DFT results

With r2SCAN linear response, we obtain for CrFeO3 [#148] (transition: Curie) a paramagnetic Curie temperature θ_p from linear-response theory of -511 K, a width of the magnon spectrum calculated by linear response of 118 meV and a spin stiffness D from linear-response theory of 639 meV Å².
Calculations on CsFeO2 [#186] (transition: Curie) with r2SCAN linear response yield a paramagnetic Curie temperature θ_p from linear-response theory of -1585 K and a width of the magnon spectrum calculated by linear response of 191 meV.
With r2SCAN linear response, we obtain for Mn4O5 [P21/m] (transition: Curie) a paramagnetic Curie temperature θ_p from linear-response theory of -423 K.
With PBE linear response, we obtain for Mn2P2Ru [#137] (transition: Curie) a paramagnetic Curie temperature θ_p from linear-response theory of 1265 K and a width of the magnon spectrum calculated by linear response of 373 meV.